Simulation summary

trigonal Hf₂Nb₃WN₆ (space group P3m1), Ta_Nb (site 1 of 3), 16.7% Ta-doped; DFT-PBE; density of states within about 0.4 eV of the Fermi level 0.316 states/eV per atom
orthorhombic tridymite (SiO₂) (space group C222₁), (1 1 0)-oriented surface, 13.0 Å thin film; HSE06@PBE; electron affinity 4.33 eV; vs lab value: SiO2 (amorphous): electron affinity 0.9 eV (300 K, approximate)
TaWN2 (space group P-6m2), (11-20) surface, 5.8 Å film; DFT (LDA); density of states within about 0.2 eV of the Fermi level 0.607 states/eV per atom
hexagonal InN(101̄0), 15.3 Å thin film; DFT (LDA) (remark: doubtful: it includes the strain energy of another functional's geometry); surface energy 1.51 J/m2
cubic YSn₃(1 1 1) (space group Pm3̄m), 5.3 Å thin film; DFT (r2SCAN) (remark: doubtful); density of states within about 0.2 eV of the Fermi level 0.459 states/eV per atom
SiGe3C4 (space group P-43m), Bi substituting for Si, 1 in 4; r2SCAN+rVV10 (remark: doubtful: the moment doesn't fit the electron count, so bands are partly filled on this k-mesh); net spin moment of the cell 0.778 μB; largest spin moment on one atom 0.102 μB
trigonal Sc₂InN₃ (space group P3̄m1), Ge_In, biaxial ε∥ = +3% in (0001) ({111} in cubic indices), 1/4 substitution; DFT (r2SCAN) (remark: doubtful: the cell isn't fully relaxed); substitution energy 1.95 eV
Fe4HfMnO8 (space group F-43m); MACE-MPA-0 (machine-learned potential) (remark: not the ground state); volume 12.1 Å³/atom
orthorhombic TiNb₇N₈ (space group Pmm2), Ta_Nb (site 5 of 5), 14.3% Ta-doped; DFT (LDA); density of states within about 0.4 eV of the Fermi level 0.280 states/eV per atom
orthorhombic HfSn₃O₈ (space group C222), N_O (site 3 of 3), 12.5% N-doped; r2SCAN+rVV10; net spin moment of the cell 1 μB; largest spin moment on one atom 0.628 μB
LiMgN, thin (101)-oriented layer, approximately 12 Å thick, with Ag on the outermost Li sites; SCAN; ionization energy 3.18 eV
rhombohedral Al₂S₃ (space group R3̄c), S_Al (q = 0), supercell of 30 atoms, under sulfur-rich conditions; SevenNet-l3i5 (machine-learned potential); defect formation energy 2.13 eV
fluorite-type CoSi₂(1 1 1), 9.3 Å thin film; LDA (VWN); density of states at the Fermi level 0.705 states/eV per atom
zinc-blende CdS (space group F-43m), (110) surface, 4.2 Å film; DFT-PBE; ionization energy 6.01 eV; vs lab value: CdS (phase not stated): ionisation energy 6.7 eV (single crystal, (110) face, 1x1 surface)
SiGe3 (space group Cmcm); DFT-PBE; energy of formation 0.02 eV/atom
NiAs₂, thin (111)-oriented layer, approximately 10 Å thick, with Bi on the outermost As sites; DFT-PBEsol; density of states within about 0.2 eV of the Fermi level 0.639 states/eV per atom
orthorhombic SrAu₂Ge₂ (space group Fmmm); SCAN; computed band gap 0.00 eV
trigonal WAlN₂ (space group P3m1); PET-OMat-S (machine-learned potential) (remark: without LO-TO splitting); top optical phonon 759 cm-1
orthorhombic TiVSi₄(0 1 0) (space group Amm2), 7.0 Å thin film; DFT (r2SCAN); density of states within about 0.2 eV of the Fermi level 0.447 states/eV per atom
SnSeS, freestanding sheet; PET-MAD-S 1.6+D3(BJ) (machine-learned potential); mean in-plane Young's modulus of the sheet 63.55 N/m
SnBiSbTe4 (space group R3m), sheet, 2 layers; DFT (LDA) (remark: doubtful); ionization energy 4.97 eV
WC-type NbN(112̄0), 7.3 Å thin film; PW91; density of states within about 0.2 eV of the Fermi level 0.549 states/eV per atom
hexagonal MoRu₄ (space group P6̄m2); DFT (LDA); density of states within about 0.4 eV of the Fermi level 0.909 states/eV per atom
rhombohedral AgInSTe(112̄0) (space group R3m), 4.0 Å thin film; PBE+D3(BJ); electron affinity 3.30 eV
fcc Pa, Ta_Pa, 1 out of 27; DFT (r2SCAN); lattice constant a 4.636 Å; mean distance from the doped site to its 12 nearest neighbours 3.238 Å; change in volume per atom -0.977 %
orthorhombic TiGeO₄(0 1 0) (space group Cmmm), 12.9 Å thin film; DFT (LDA); ionization energy 7.94 eV
rhombohedral Pb₃CdSe₄ (space group R3̄m), In_Pb (site 1 of 2), 1 out of 12; DFT-PBE (remark: doubtful: it includes the strain energy of another functional's geometry); substitution energy 0.51 eV
monoclinic Ga₅P₂As₃ (space group Cm), V_As (q = 0) (site 1 of 2), 30-atom simulation cell, with respect to the elemental phases; revTPSS (remark: doubtful: it includes the strain energy of another functional's geometry); defect formation energy 3.26 eV
MoSSe (space group P-6m2), P substituting for Se, under +2% of biaxial strain in the (0001) plane, 1 in 8; r2SCAN+rVV10 (remark: doubtful: it includes the strain energy of another functional's geometry); substitution energy 1.40 eV
tetragonal CeRh₂P₂(1 0 0) (space group P4/nmm), 4.1 Å thin film; DFT-PBEsol; work function 4.25 eV
orthorhombic TaNbSb₂ (space group Imm2); DFT-PBEsol; volume 20.7 Å³/atom
rhombohedral GaAlO₃(112̄0) (space group R3m), 6.2 Å thin film; MACE-MPA-0 (machine-learned potential); surface energy 1.23 J/m2